| compound | space group | functional | result |
|---|---|---|---|
| RhCo2ScB | P4/mmm | r2SCAN meta-GGA | hyperbolic window width 0.00 eV; mean imaginary part of the interband dielectric function from 800 to 2500 nm 28 |
| dibarium titanate (Ba2TiO4) | I4/mmm | r2SCAN meta-GGA | magnitude of the Ti quadrupole coupling constant 23.7 MHz; Ti NQR frequency ν_NQR (highest line) 5.09 MHz |
| CuBa2Cl6 | P21/c | r2SCAN+rVV10 | magnetization M 0.11 Bohr magnetons per atom |
| YCmS3 | Cmcm | r2SCAN meta-GGA | electric field gradient (EFG) Vzz at yttrium nuclei -3.03 ×10²¹ V/m²; EFG asymmetry (Y) 0.30 |